Formula  Symmetry  Theory  Remark  Result
Ti2WIn  No. 123  HSE06  without LO-TO splitting  highest zone-center phonon frequency 302 cm⁻¹
NaSnI3  Cmc21  HSE06  -  calculated band gap 2.64 eV